First-principles data

* dissociation of CH$_{3}$C(CH)CH$_{3}$* into CH$_{3}$C(CH)CH$_{2}$* and H* on Si-terminated hexagonal MoSi$_{2}$(10$\bar{1}$1): RPBE//rev-vdW-DF2 (remark: the barrier may be too low, as DFT didn't follow the whole path) activation barrier from the adsorbed reactant 1.11 eV
* elementary step *SiCl → *Cl + *Si on Ir(111): RPBE//rev-vdW-DF2 activation barrier from the adsorbed reactant 1.21 eV
* *SiHCH3 → *SiCH3 + *H on the Ni/Si-terminated NiSi(111) facet: optB88-vdW//rev-vdW-DF2 (remark: the same calculation in rev-vdW-DF2 missed its lab check; the surface itself rearranges; the saddle is mainly another motion than the bond's breaking) activation barrier from the adsorbed reactant 0.47 eV
* surface reaction SiF(CH$_{3}$)$_{3}$_ads → Si(CH$_{3}$)$_{3}$_ads + F_ads on single-crystal Ru(0001): RPBE//rev-vdW-DF2 (remark: a lower path, on which other bonds change too, may exist; only an estimate, as no saddle converged; the reactant is unbound in this method, so this means little) activation barrier from the adsorbed reactant 1.75 eV
* N$_{2}$* → 2 N* on O-precovered Mo(110) (10.7 O/nm²), 1.12 nm² cell: RPBE//rev-vdW-DF2 (remark: the layer has a lower arrangement that the search missed; the barrier may be far too high, as the path may not begin at the reactant's lowest pose; the layer rearranges into a higher form than its reference, and a lower one may exist) activation barrier from the adsorbed reactant 1.85 eV, energy of the transition state relative to the gas-phase reactant 1.60 eV, energy of the transition state less that on the clean surface, both relative to the gas 1.79 eV
* dissociation of adsorbed CH$_{2}$C(CH$_{2}$)NH$_{2}$ into CH$_{2}$C(CH$_{2}$)NH* and H* on Si-terminated CoSi$_{2}$(111): optB88-vdW//rev-vdW-DF2 (remark: the same calculation in rev-vdW-DF2 missed its lab check) activation barrier from the adsorbed reactant 0.95 eV
* CCHCHCHCO(ads) → CHCHCHC(ads) + CO(ads) on Rh(111): RPBE//rev-vdW-DF2 activation barrier from the adsorbed reactant 0.53 eV
* hydrogen transfer from adsorbed CNH to the Si-terminated TiSi(210) surface (b < c < a setting) to form adsorbed CN: optB88-vdW//rev-vdW-DF2 (remark: the same calculation in rev-vdW-DF2 missed its lab check) activation barrier from the adsorbed reactant 1.04 eV
* reaction Hf(N(CH3)2)(NH)* → Hf(N(CH3)2)N* + H* on Hf/N-terminated HfN(100): RPBE//rev-vdW-DF2 (remark: the program warned about an electronic state; the barrier may be too low, as DFT didn't follow the whole path) activation barrier from the adsorbed reactant 1.23 eV
* the reaction CH3CO* → CH3C* + O* on Al/Co-terminated CoAl(110): r2SCAN+rVV10//rev-vdW-DF2 (remark: the same calculation in rev-vdW-DF2 missed its lab check; the slab's lower magnetic state isn't used) activation barrier from the adsorbed reactant 0.51 eV
* the reaction Al(CH3)3F* → Al(CH3)3* + F* on Al/Rh-terminated RhAl(110): r2SCAN+rVV10//rev-vdW-DF2 (remark: the same calculation in rev-vdW-DF2 missed its lab check; only an estimate, as no saddle converged; the top lies below the separated reactants or products) activation barrier from the adsorbed reactant -0.05 eV
* reaction Mo(N(CH3)2)2(NH3)* → Mo(HN(CH3)2)(N(CH3)2)(NH2)* on Mo/N-terminated β-Mo2N(001): r2SCAN+rVV10//rev-vdW-DF2 (remark: the same calculation in rev-vdW-DF2 missed its lab check; close to its periodic image, so may depend on the cell's size; further bonds break past the saddle) activation barrier from the adsorbed reactant 1.26 eV
* reaction CH3* → CH2* + H* on Al-terminated θ-CuAl2(001) precovered with 8.2 CH3 per nm², 1.46 nm² cell: r2SCAN+rVV10//rev-vdW-DF2 (remark: the same calculation in rev-vdW-DF2 missed its lab check on clean surfaces' barriers; the surface itself rearranges; the layer rearranges into a higher form than its reference, and a lower one may exist) activation barrier from the adsorbed reactant 1.83 eV, reverse activation barrier from the separately adsorbed products 1.59 eV, energy of the transition state less that on the clean surface, both relative to the gas 1.35 eV
* dissociation of adsorbed HN(CH$_{3}$)$_{2}$ into adsorbed N(CH$_{3}$)$_{2}$ and H on the Al/Ir-terminated IrAl(110) surface: rev-vdW-DF2 (remark: this method missed its lab check) activation barrier from the adsorbed reactant 0.93 eV, energy of the transition state relative to the gas-phase reactant -0.26 eV
* SiCl$_{2}$OCH(CH$_{3}$)$_{2}$(ads) → SiClOCH(CH$_{3}$)$_{2}$(ads) + Cl(ads) on Si-terminated C54-phase TiSi$_{2}$(111): RPBE//rev-vdW-DF2 activation barrier from the adsorbed reactant 0.38 eV
* H loss from Ta(NH)Cl$_{3}$* to give TaNCl$_{3}$* and H* on the N-terminated (10$\bar{1}$1) facet of epsilon-TaN: rev-vdW-DF2 (remark: this method missed its lab check) activation barrier from the adsorbed reactant 0.72 eV
* reaction AlH2(acac)* → AlH(acac)* + H* on Al-terminated RuAl(100), acac: acetylacetonate: rev-vdW-DF2 (remark: this method missed its lab check) activation barrier from the adsorbed reactant 0.65 eV, energy of the transition state relative to the gas-phase reactant -2.28 eV
* surface reaction CHC(O)CH$_{2}$O_ads → CHC(O)CHO_ads + H_ads on single-crystal Cu(111): r2SCAN+rVV10//rev-vdW-DF2 (remark: the same calculation in rev-vdW-DF2 missed its lab check) activation barrier from the adsorbed reactant 1.19 eV
* dissociation of adsorbed CH$_{2}$NH into adsorbed CHNH and H on the Al/Ni-terminated NiAl(110) surface: rev-vdW-DF2 (remark: this method missed its lab check) activation barrier from the adsorbed reactant 0.46 eV, energy of the transition state relative to the gas-phase reactant -0.72 eV
* dissociation of adsorbed SiClF$_{3}$ into SiClF$_{2}$* and F* on Si-terminated NbSi$_{2}$(10$\bar{1}$2): r2SCAN+rVV10//rev-vdW-DF2 (remark: the same calculation in rev-vdW-DF2 missed its lab check) activation barrier from the adsorbed reactant 0.74 eV, energy of the transition state relative to the gas-phase reactant 0.44 eV
* reaction SiH3N(CH3)2* → SiH2N(CH3)2* + H* on Co/Si-terminated CoSi(100) precovered with 1.3 iPr-amd per nm², 1.56 nm² cell, iPr-amd: N,N'-diisopropylacetamidinate: r2SCAN+rVV10//rev-vdW-DF2 (remark: the same calculation in rev-vdW-DF2 missed its lab check on clean surfaces' barriers; it may split as it lands; the slab's lower magnetic state isn't used) activation barrier from the adsorbed reactant 0.08 eV
* surface reaction WOCl$_{4}$_ads → WCl$_{4}$_ads + O_ads on single-crystal W(110): RPBE//rev-vdW-DF2 (remark: it probably has a faster way to split) activation barrier from the adsorbed reactant 0.09 eV, energy of the transition state relative to the gas-phase reactant -2.61 eV
* Ti(CH$_{3}$)(NH)Cl$_{3}$* fragmentation step giving Ti(CH$_{3}$)Cl$_{3}$* + NH* on a TiN(100) slab with an N/Ti mixed termination: rev-vdW-DF2 (remark: this method missed its lab check; the barrier may be too low, as DFT didn't follow the whole path) activation barrier from the adsorbed reactant 1.95 eV
* the reaction CH3C(CH3)N* → CH3C(CH2)N* + H* on Si-terminated Mo3Si(110): r2SCAN+rVV10//rev-vdW-DF2 (remark: the same calculation in rev-vdW-DF2 missed its lab check) activation barrier from the adsorbed reactant 1.09 eV
* the reaction WO2Cl* → WOCl* + O* on Si-terminated tetragonal WSi2(112): RPBE//rev-vdW-DF2 (remark: the saddle has no imaginary mode on a rigid slab) activation barrier from the adsorbed reactant 1.24 eV
* the reaction ring-C6* → chain-C6* on Si-terminated IrSi(011) (axes b < a < c), chain-C6: a chain of bare carbon atoms, ring-C6: a ring of bare carbon atoms: RPBE//rev-vdW-DF2 activation barrier from the adsorbed reactant 0.83 eV
* bond scission of adsorbed Ti(CH$_{3}$)$_{2}$ that gives Ti(CH$_{3}$)* and CH$_{3}$* on the Al-terminated (110) surface of Al$_{3}$Ti: r2SCAN+rVV10//rev-vdW-DF2 (remark: the same calculation in rev-vdW-DF2 missed its lab check) activation barrier from the adsorbed reactant 0.95 eV
* the reaction SiFCH3* → SiCH3* + F* on Ni-terminated δ-Ni2Si(100) (axes b < a < c): rev-vdW-DF2 (remark: this method missed its lab check) activation barrier from the adsorbed reactant 0.80 eV
* reaction SiHCl* → SiH* + Cl* on Si-terminated ZrSi2(021) (axes c < a < b): optB88-vdW//rev-vdW-DF2 (remark: the same calculation in rev-vdW-DF2 missed its lab check) activation barrier from the adsorbed reactant 0.37 eV
* dissociation of adsorbed CH$_{2}$CH into adsorbed C$_{2}$H$_{2}$ and H on the Al/Sc-terminated Al$_{3}$Sc(111) surface: rev-vdW-DF2 (remark: this method missed its lab check) activation barrier from the adsorbed reactant 0.45 eV
* the reaction SiI2N(C(CH3)(NCH3))(CH3)* → Me-amd* + SiI2* on Si-terminated MnP-type RhSi(011) (axes b < a < c), Me-amd: N,N'-dimethylacetamidinate: optB88-vdW//rev-vdW-DF2 (remark: the same calculation in rev-vdW-DF2 missed its lab check) activation barrier from the adsorbed reactant 0.55 eV
* the reaction CH2CHCHC* → CHCHCHC* + H* on Al-terminated γ-TiAl(110): RPBE//rev-vdW-DF2 activation barrier from the adsorbed reactant 0.87 eV